formula & space group & case & functional & remark & result \\
\hline
(010) β-Ga$_{2}$O$_{3}$ hydroxylated to 5.8 bridging and 5.8 terminal OH/nm² & - & surface Ga atom (bonded to 4 O, and to O of the adsorbate; 1.9 Å below the adsorbate-free surface's top heavy atom) beside the adsorbed product of the step OH* + H2O2 → OOH* + H2O, areal coverage of 0.73 per square nanometer & HSE06 ΔSCF on r²SCAN+rVV10 geometries & its lab check passed, but had no case like this; its calibration, in a metal, may not carry over; the product may have lower forms & BE(Ga 2p3/2) relative to E$_{vac}$ of the surface prior to adsorption (single-line experimental calibration) 1122.72 eV \\
Al$_{6}$Re & Cmcm, No. 63 & defect formed when C substituted on the Al site rearranges, initial configuration on aluminum site 8e & RPBE + defect scattering theory & not checked against measurements; only the initial slope, as a whole at.% may add far less; a host atom left its site as it relaxed; another form has nearly the same energy & direction-averaged residual resistivity per atomic percent in the dilute limit 101 μΩ cm per at.% \\
WF$_{6}$(ads) on freestanding ML-MoSe$_{2}$ & - & not dissociated, surface concentration 0.66E14 cm-2 & ωB97M-V//r²SCAN+rVV10 & not checked against measurements & E$_{ads}$ (negative for stable adsorption) -0.30 eV \\
α-cristobalite SiO2(101) with 4.9 single silanols per nm² & - & band of the N-N stretch of NH bonded to Hf and N (mixed with the symmetric N-C stretch of CH3 bonded to N; rock of CH3 bonded to N; one mode per cell) at the reacting site after the step O-HfCl3* + Me2NNH2 → O-HfCl2(NHNMe2)* + HCl (earlier: HfCl4 binds at O-H and loses Cl as HCl), 1.6 nm² cell & DFT (PBEsol) & not checked against measurements; the product may have lower forms; rough, from few k-points & in-plane IR intensity per cell (x + y) 32 km/mol \\
aqueous equilibrium [Cu(H2PO4)2(H2O)4] + H2PO4⁻ ⇌ [Cu(H2PO4)3(H2O)2]⁻ + 2 H2O & - & ligand, in any protonation state: phosphate & LC-ωPBE-D3(BJ)/SMD//B3LYP-D4 with no outer waters & the same calculation in ωB97M-V/SMD missed its lab check; the method's mean absolute error on like measurements is 10.4 log units & log K for binding at 25 °C 7.3 \\
SiH$_{2}$Cl$_{2}$ on clean Ru(10$\bar{1}$0) & - & not dissociated, surface concentration 1.09E14 cm-2 & r²SCAN+rVV10 & this method missed its lab check; at best metastable, as a reacted form is lower in r2SCAN+rVV10 & E$_{ads}$ (negative for stable adsorption) -1.11 eV \\
P42/nmc tetragonal Hf$_{0.5}$Zr$_{0.5}$O$_{2}$:(Ga,F), Ga on 3.12% of cation sites, F on 1.56% of anion sites & - & zero stress, one Zr$_{16}$Hf$_{15}$GaO$_{63}$F special quasirandom structure (SQS) & hybrid DFT (HSE06) & not checked against measurements; the tetragonal cell is distorted, and is tetragonal only on average & short lattice constant of the pseudocubic cell 5.073 Å; intermediate edge length of the pseudocubic cell 5.092 Å; longest pseudocubic lattice constant 5.225 Å \\
HfO$_{2}$ (polar orthorhombic, No. 29) doped with Gd on 12.5% of cation sites and F on 6.25% of anion sites & - & zero stress, single Hf$_{28}$Gd$_{4}$O$_{60}$F$_{4}$ SQS, homogeneous polarization switching via Pbcm, O ions crossing the cation planes & HSE06 on r²SCAN+rVV10 geometries & 4f levels left out & calculated energy gap (at the transition state) 5.8 eV \\
W_Ga + F near the interface of amorphous Al$_{2}$O$_{3}$ on amorphous InGaZnO$_{4}$ & - & within non-crystalline InGaZnO$_{4}$, 6.7 Å from interface no. 1 & hybrid DFT (HSE06) & one site in one model; includes a wider rearrangement of the stack; not checked against measurements & E$_{b}$(F) referenced to F interstitial 6.3 Å inside a-InGaZnO$_{4}$, bound > 0, E$_{F}$ = E$_{V}$ of a-InGaZnO$_{4}$ 0.42 eV; binding energy relative to interstitial F 6.3 Å into amorphous InGaZnO$_{4}$, bound positive, midgap Fermi level of amorphous InGaZnO$_{4}$ 0.42 eV \\
zinc-blende ZnSe & - & substitutional indium impurity at the zinc site, charge +1, defect conc. 1E20 cm-3, w/o free-carrier scattering & HSE06 (partly with r²SCAN force constants) + T-matrix and Boltzmann transport & the same calculation in r2SCAN missed its lab check on dopants that give free carriers; the defect's scattering is probably a little low & reduction in lattice thermal conductivity at 300 K 13 %; defect-induced thermal resistivity at 300 K 8.2 m K/kW \\
amorphous SiOCN containing 11 atomic percent hydrogen (modeled as Si$_{40}$O$_{40}$N$_{18}$C$_{10}$H$_{14}$) & - & reaction Si-C + HBr → Si-Br + H-C of one molecule with one Si-C bond, single typical site: bond length 1.84 Å, Si under attack with 1 O and 3 C neighbors, departing C with 2 H and 2 Si neighbors and angles to the bond of 105°, 109° and 114° & r²SCAN+rVV10 & the glass is a bond-switching model & zero-point contribution to the precursor-state energy (referenced to the gas-phase molecule and pristine glass) 0.04 eV; ZPVE contribution to the reaction energy ΔE$_{r}$ (w.r.t. the gas-phase reactant and guest-free glass) 0.18 eV \\
zirconium nitride & Fm$\bar{3}$m, No. 225 & [100] tensile test at a constant confining pressure of 8 GPa, other stresses relaxed, stress and strain measured from the hydrostatically compressed state & DFT (r2SCAN) & - & lateral strain ε$_{lat}$ parallel to [010] at 1% axial extension -0.2 %; lateral strain ε$_{lat}$ parallel to [010] at 2.5% axial extension -0.4 %; lateral strain ε$_{lat}$ parallel to [010] at 5% axial extension -0.8 %; lateral strain ε$_{lat}$ parallel to [010] at 7.5% axial extension -1.1 % \\
H-covered AlN(000$\bar{1}$) surface & - & reaction InCH3(g) + H* → InH(CH3)* (insertion in a surface bond) at a surface N atom, one top atom in four left bare, the rest capped with H, 1.00 nm² cell & HSE06-D3(BJ)//r²SCAN+rVV10 & not checked against measurements & E$_{ads}$ before reaction (negative = bound) -1.34 eV; product energy relative to the isolated reactants -1.07 eV \\
amorphous ternary oxide containing indium and gallium in a mole ratio of 1 to 2 & - & In atom (bonded to 7 O; 3.45 Å from the defect) at an O vacancy holding two H (charge +2; as one H on metal and a hydroxyl; the missing O was bonded to 2 Ga; nearest metals Ga at 1.8 Å, Ga at 2.0 Å, Ga at 2.7 Å, In at 3.3 Å and In at 3.5 Å) & HSE06 on r²SCAN geometries & such values missed their lab check, which had only other elements; a learned potential made the glass & ¹¹⁵In NMR quadrupolar coupling parameter C_Q -95 MHz \\
amorphous In-Ga-Zn oxide (In:Ga:Zn = 1:2:1) & - & O atom (bonded to 2 In and 1 Zn at 1.97 to 2.12 Å), defect-free, quenched sample 7 & HSE06 on r²SCAN geometries & such values missed their lab check; a learned potential made the glass & ¹⁷O NMR quadrupolar coupling parameter C_Q -3.95 MHz \\
reaction Cu(hfac)(cod)* → Cu(CF3C(O)CC(CF3)O)(cod)* + H* on Al-terminated θ-CuAl2(001) precovered with 15.9 Al per nm² & - & 1.83 nm² cell, cod: 1,5-cyclooctadiene, hfac: hexafluoroacetylacetonate & RPBE//rev-vdW-DF2 & the surface itself rearranges; the clean surface was searched harder than the layer; it binds differently on the clean surface & ΔE$_{TS}$ relative to the clean surface (gas-phase reference for both) 0.62 eV \\